low-density amorphous structure of InGaZnO4 at 5.53 grams per cubic centimetre, 11 non-hydroxyl O atoms (those within 4 Å of the defect) at interstitial H (charge +1; as a hydroxyl; nearest metals Ga at 2.3 Å, Zn at 2.3 Å, Zn at 2.7 Å, Ga at 2.8 Å and In at 3.0 Å) | r²SCAN (remark: not checked against measurements; a learned potential made the glass; without the cell's charged background, about 0.2 eV higher per unit of positive charge) | average initial-state O 1s core-level binding energy shift relative to the same atoms in the defect-free structure: 0.35 eV
amorphous oxide of In and Zn in the atomic ratio 1:2, 18 O atoms (those within 4 Å of the defect) at an O vacancy with one H 2.9 Å away (charge -1; as H on metal; the missing O was bonded to 1 In and 3 Zn; the metals nearest to the vacant site are Zn at 1.5 Å, Zn at 1.6 Å, Zn at 1.9 Å, In at 2.7 Å and In at 2.9 Å) | r²SCAN (remark: not checked against measurements; a learned potential made the glass; metals trap two of the electrons, and in HSE06 such forms are almost never as stable as charge +1; without the cell's charged background, about 0.2 eV higher per unit of positive charge) | average initial-state O 1s core-level binding energy shift relative to the same atoms in the defect-free structure: -0.02 eV
amorphous oxide of Ga and Zn in the atomic ratio 1:1, 13 O atoms (those within 4 Å of the defect) at an O vacancy holding one H (charge -1; as H on metal; the missing O was bonded to 2 Ga and 1 Zn; nearest metals Ga at 1.8 Å, Ga at 1.8 Å, Zn at 2.4 Å, Zn at 3.0 Å and Zn at 3.3 Å) | r²SCAN (remark: not checked against measurements; a learned potential made the glass; metals trap two of the electrons; without the cell's charged background, about 0.2 eV higher per unit of positive charge) | average initial-state O 1s core-level binding energy shift relative to the same atoms in the defect-free structure: -0.15 eV
amorphous oxide of Ga and Zn in the atomic ratio 5:1, 13 non-hydroxyl O atoms (those within 4 Å of the defect) at interstitial H (charge -1; as a hydroxyl; nearest metals Ga at 2.4 Å, Ga at 2.6 Å, Zn at 2.6 Å, Ga at 2.7 Å and Zn at 2.9 Å) | r²SCAN (remark: not checked against measurements; a learned potential made the glass; metals trap two of the electrons; includes a lasting rearrangement of the glass; without the cell's charged background, about 0.2 eV higher per unit of positive charge) | average initial-state O 1s core-level binding energy shift relative to the same atoms in the defect-free structure: 0.11 eV